Simulation summary

Ca$_{2}$CrHfO$_{6}$ (P2$_{1}$/c), (10$\bar{1}$) slab, top layer O, then O and O, from the bulk band edges by r²SCAN+U → electron affinity 4.83 eV
UGeS (P4/nmm), (100) slab, top layer half a layer of UGeS, then UGeS by r2SCAN → outer atoms move out from slab middle (U) -0.11 Å, outer atoms move out from slab middle (Ge) -0.10 Å, outer atoms move out from slab middle (S) 0.03 Å
HfSiO4 (I41/amd), P on Si's site next to P on Si's site by HSE06 (remark: some electrons of P_Si–P_Si(-6) may be the host's own; P_Si–P_Si(-6) may not be converged; the host may rearrange around P_Si–P_Si(-6)) → net spin moment (charge -6) 0 μB
wurtzite-derived zinc titanium nitride, (010) slab, top layer ZnTiN$_{2}$, then ZnTiN$_{2}$, pattern: 1 of 2 that end so by r2SCAN → empty surface states below conduction bottom 0.39 eV, tensile surface stress averaged over directions 0.4 N/m
Ba$_{4}$Ga$_{2}$O$_{7}$ (P2$_{1}$/c), O vacancy, Wyckoff position 4e (0.01, 0.66, 0.18), at the chemical potential limit most favorable to the defect by r²SCAN with HSE06 band edges (remark: further charges may be stable) → formation energy with Fermi level at valence band top (charge +2) -5.29 eV, formation energy with Fermi level at valence band top (charge +1) -1.86 eV, formation energy with Fermi level at valence band top (charge 0) 0.93 eV
BaHf$_{2}$F$_{11}$ (Ibam), (010) slab, top layer F, then 2 F by r2SCAN → surface energy 0.29 J/m²
DyPdBi (F-43m), N on Bi's site, in the growth that favours it most by r²SCAN with HSE06 band edges → formation energy with Fermi level in mid gap 4.32 eV
Sn(SeO$_{3}$)$_{2}$ (tin(IV) selenite) (P2$_{1}$/c), neutral O vacancy, Wyckoff position 4e at (0.08, 0.06, 0.74), O-rich limit by r2SCAN → defect formation energy 2.63 eV
BaCu$_{2}$O$_{2}$ (I4$_{1}$/amd), F substituting for O, Δμ at the growth limit of lowest defect ΔH$_{f}$ by r²SCAN with HSE06 band edges → formation energy with Fermi level at valence band top (charge +1) 1.20 eV, formation energy with Fermi level at valence band top (charge 0) 2.91 eV, formation energy with Fermi level at valence band top (charge -1) 4.84 eV
ferroelectric orthorhombic hafnium oxide, Ta substituting for Hf adjacent to Y substituting for Hf by HSE06 (remark: some electrons of Ta_Hf–Y_Hf(-6) may be the host's own; Ta_Hf–Y_Hf(-6) may not be converged; shallow levels aren't counted) → lowest stable charge -6 e
orthorhombic GeS2 (Fdd2) by r²SCAN+rVV10 → calculated band gap 2.72 eV [expt.: GeS2 (amorphous): optical gap 3.07 eV (298 K, Tauc gap)]
Mg$_{2}$ZnP$_{2}$ (P3m1), P vacancy, 1a position (0, 0, 0.61), optimal growth conditions for forming this defect by r²SCAN with HSE06 band edges (remark: further charges may be stable) → formation energy with Fermi level at valence band top (charge +3) 0.88 eV, formation energy with Fermi level at valence band top (charge +2) 0.98 eV, formation energy with Fermi level at valence band top (charge +1) 1.25 eV, formation energy with Fermi level at valence band top (charge 0) 2.47 eV, formation energy with Fermi level at valence band top (charge -1) 3.79 eV
LaMgZn (P$\bar{6}$2m), (11$\bar{2}$1) slab, top layer half a layer of MgZn, then La by r2SCAN → work function 3.32 eV
CaPtSi (Pnma), (100) slab, top layer half a layer of Ca, then half a layer of Ca and Si by r2SCAN → tensile surface stress averaged over directions 2.1 N/m
Zr$_{6}$Ru$_{7}$Ga$_{16}$ (Fm$\bar{3}$m), neutral Zr vacancy, at the Zr-rich extreme by r2SCAN → unrelaxed formation energy 3.10 eV, change of net moment 0.0 μB
CaSn(BO$_{3}$)$_{2}$ (R$\bar{3}$), H interstitial, Δμ at the growth limit of lowest defect ΔH$_{f}$ by r²SCAN with HSE06 band edges → formation energy with Fermi level in mid gap 1.08 eV
NaCuTiS$_{3}$ (Pnma), N substituting for S, 4c site at fractional coordinates (0.09, 0.25, 0.57), growth optimized for forming this defect by r²SCAN with HSE06 band edges → formation energy with Fermi level at valence band top (charge +1) 2.08 eV, formation energy with Fermi level at valence band top (charge 0) 1.71 eV, formation energy with Fermi level at valence band top (charge -1) 1.78 eV
Lu$_{2}$BiO$_{2}$ (I4/mmm), neutral O vacancy, at the O-rich extreme by r2SCAN → unrelaxed formation energy 6.80 eV
ZnInGaO$_{4}$ (indium gallium zinc oxide) (Cmcm), antisite In on the Ga sublattice, Δμ at the growth limit of lowest defect ΔH$_{f}$ by r²SCAN with HSE06 band edges → formation energy with Fermi level at valence band top (charge 0) 0.65 eV
Ti2Pt2AlSb (I-42d), (001) surface, ending in half a plane of Pt over Ti2AlSb by r2SCAN → calculated gap at face 0.00 eV
ScCo$_{6}$Ge$_{6}$ (P$\bar{6}$2m), (10$\bar{1}$1) slab, top layer Ge, then Co by r2SCAN → work function 4.76 eV
AsSe$_{2}$ (C2/m), (110) slab, top layer As, then Se by r²SCAN+rVV10 → surface energy 0.30 J/m²
TlTbSe$_{2}$ (R$\bar{3}$m), (10$\bar{1}$4) slab, top layer Se, then TlTb, from the bulk band edges by r²SCAN+rVV10 (remark: 4f levels left out) → ionization potential 4.21 eV
PbP$_{7}$ (P2$_{1}$/c), (100) slab, top layer P, then P and Pb by r2SCAN → tensile surface stress averaged over directions 0.7 N/m